rev-vdW-DF2 gives 1,1,2,3,4,4-hexafluorobuta-1,3-diene on clean copper (100) (intact molecule, surface coverage 0.99 nm^-2) a shortest bond from adsorbate C to surface Cu of 1.99 Å.